First-principles data

1. ScGaF6 (space group R-3): PET-MAD-S 1.6 (machine-learned potential) bulk modulus 23 GPa
2. SnGeTe2 (space group Cm): PBEsol volume 28.4 Å³/atom
3. zinc-blende beryllium monosulfide, +1.5% biaxial strain in the (110) plane, other dimensions held: DSH calculated smallest direct gap 7.126 eV
4. ordered HgS<sub>0.25</sub>Te<sub>0.75</sub> (space group Cm, monoclinic): PBEsol bulk modulus 44 GPa